formula & functional & remark & E$_{b}$ of the adatom relative to the free atom (negative = bound) [eV] \\
\hline
individual Cu ad-atom on Cu(111) whose topmost layer has one in four atoms replaced by Ni & r2SCAN+rVV10 & this method missed its lab check on metal adatoms; the added element's arrangement is assumed & -3.265 \\